Cr$_5$Se$_8$ (chromium selenide) [C2/m, no. 12] | r²SCAN | elastic constant (C11) 78.2 GPa | elastic constant (C12) 24.9 GPa | elastic constant (C13) 24.4 GPa | elastic constant (C22) 104 GPa | elastic constant (C23) 26.2 GPa | elastic constant (C33) 57.2 GPa
Ni3RuIr3 [P63/m] | r²SCAN | calculated band gap with spin-orbit coupling 0.00 eV
Li$_5$NiF$_8$ (lithium nickel fluoride) [Cmmm, no. 65] | r2SCAN+U | hole mass (along c) 24 m_e | hole mass (along a) 24 m_e | hole mass (along b) 28 m_e
intermetallic NbPdPt [Cmcm, no. 63] | r²SCAN | elastic constant (C44) 75.4 GPa | elastic constant (C55) 81.9 GPa | elastic constant (C66) 87.2 GPa